Compound, Symmetry, Case, Functional, Remark, Result
rhombohedral In₄GaP₂Sb₃, R3m, +2% biaxial (0001) strain at constant perpendicular cell length, DFT (r2SCAN), -, mean nearest-neighbor separation 2.652 Å; minimum distance from Sb to its nearest neighbors 2.725 Å; longest Sb–neighbour distance in the first coordination sphere 2.862 Å
monoclinic Ti₂NbV₂Fe, C2/m, -4.5% biaxial (100) strain at constant perpendicular cell length, hybrid DFT (HSE06), -, lowest Γ-point phonon frequency excluding acoustic modes (imaginary reported as negative) 139.7 cm-1
Sn2SiGe5, Cm, -, DFT-LDA, without LO-TO splitting, ω_max(Γ) 380 cm-1
rhombohedral Sc₂OSeF₂, R3̄m, -, AM05, -, calculated direct band gap 1.906 eV